First-principles data

Task: estimate the r2SCAN+rVV10 result for monoclinic TlPuSn<sub>2</sub>Br<sub>8</sub> (#10).
Answer: net magnetization 0.42 Bohr magnetons per atom

Q: What does r2SCAN+rVV10 give for monoclinic MnPtS<sub>4</sub> (#12)?
A: The net magnetization is 0.00 Bohr magnetons per atom.

Q: What does DFT-r2SCAN give for LaCe3N4 (Cmmm)?
A: The net magnetization is 0.24 Bohr magnetons per atom.

Q: What does DFT-r2SCAN give for Hf5Co2Bi2 (Cmce)?
A: The net magnetization is 0.00 Bohr magnetons per atom.

Task: estimate the DFT-r2SCAN result for tetragonal KNaGdTaO<sub>5</sub> (#129).
Answer: net magnetization 0.78 Bohr magnetons per atom

Task: estimate the r2SCAN+U result for rhombohedral YScCr<sub>2</sub>O<sub>6</sub> (#146).
Answer: net magnetization 0.00 Bohr magnetons per atom

Q: What does DFT-r2SCAN give for monoclinic HfFe<sub>3</sub>Zn<sub>9</sub> (#12)?
A: The net magnetization is 0.19 Bohr magnetons per atom.

Task: estimate the r2SCAN+U result for monoclinic Cr<sub>4</sub>Si<sub>2</sub>O<sub>7</sub>Cl<sub>2</sub> (#7).
Answer: net magnetization 0.00 Bohr magnetons per atom

Task: estimate the DFT-r2SCAN result for cubic CoGa<sub>4</sub> (#229).
Answer: net magnetization 0.21 Bohr magnetons per atom

Task: estimate the DFT-r2SCAN result for triclinic VNi<sub>4</sub>Rh<sub>2</sub> (#1).
Answer: net magnetization 0.26 Bohr magnetons per atom

Q: What does r2SCAN+U give for Ni2Co3Te3O16 (Cm)?
A: The net magnetization is 0.21 Bohr magnetons per atom.

Q: What does r2SCAN+rVV10 give for monoclinic Ba<sub>6</sub>Bi<sub>2</sub>AsS (#14)?
A: The net magnetization is 0.10 Bohr magnetons per atom.

Q: What does DFT-r2SCAN give for tetragonal Na<sub>2</sub>GdYO<sub>4</sub> (#119)?
A: The net magnetization is 0.00 Bohr magnetons per atom.

Q: What does DFT-r2SCAN give for monoclinic Ca<sub>2</sub>AgWO<sub>6</sub> (#14)?
A: The net magnetization is 0.00 Bohr magnetons per atom.

Q: What does DFT-r2SCAN give for tetragonal Ag<sub>2</sub>MnSiS<sub>4</sub> (#121)?
A: The net magnetization is 0.00 Bohr magnetons per atom.

Task: estimate the r2SCAN+rVV10 result for cubic Fr<sub>2</sub>YbAgBr<sub>6</sub> (#225).
Answer: net magnetization 0.00 Bohr magnetons per atom

Q: What does r2SCAN+rVV10 give for rhombohedral CeAgTeSe (#166)?
A: The net magnetization is 0.00 Bohr magnetons per atom.

Task: estimate the r2SCAN+rVV10 result for Tl2CeNp2Se6 (C2/m).
Answer: net magnetization 0.73 Bohr magnetons per atom

Q: What does r2SCAN+rVV10 give for rhombohedral TlGdSe<sub>2</sub> (#166)?
A: The net magnetization is 0.00 Bohr magnetons per atom.

Task: estimate the DFT-r2SCAN result for Co2GeP (P21/c).
Answer: net magnetization 0.00 Bohr magnetons per atom

Q: What does r2SCAN+U+rVV10 give for monoclinic CsCu<sub>2</sub>TcCl<sub>8</sub> (#12)?
A: The net magnetization is 0.17 Bohr magnetons per atom.

Task: estimate the DFT-r2SCAN result for Ba2CuSbO6 (I4/mmm).
Answer: net magnetization 0.00 Bohr magnetons per atom

Q: What does DFT-r2SCAN give for monoclinic Li<sub>2</sub>PuZr<sub>2</sub>Se<sub>6</sub> (#12)?
A: The net magnetization is 0.00 Bohr magnetons per atom.

Task: estimate the DFT-r2SCAN result for TiTa3Mn8 (P3m1).
Answer: net magnetization 0.00 Bohr magnetons per atom

Q: What does DFT-r2SCAN give for Li3Mg2RhO6 (C2/m)?
A: The net magnetization is 0.00 Bohr magnetons per atom.

Task: estimate the r2SCAN+U result for Na2Cu2PoO6 (C2/m).
Answer: net magnetization 0.00 Bohr magnetons per atom

Task: estimate the r2SCAN+U+rVV10 result for Fe2OsBr8 (C2/m).
Answer: net magnetization 0.55 Bohr magnetons per atom

Q: What does DFT-r2SCAN give for tetragonal Ca<sub>14</sub>LaMg (#123)?
A: The net magnetization is 0.00 Bohr magnetons per atom.

Task: estimate the DFT-r2SCAN result for K3GdSb2O6 (P-3m1).
Answer: net magnetization 0.58 Bohr magnetons per atom

Q: What does DFT-r2SCAN give for cubic ScMoMn<sub>4</sub> (#216)?
A: The net magnetization is 0.00 Bohr magnetons per atom.

Task: estimate the DFT-r2SCAN result for tetragonal SrAgF<sub>4</sub> (#88).
Answer: net magnetization 0.00 Bohr magnetons per atom

Q: What does DFT-r2SCAN give for orthorhombic Hf<sub>6</sub>VIr<sub>5</sub> (#65)?
A: The net magnetization is 0.00 Bohr magnetons per atom.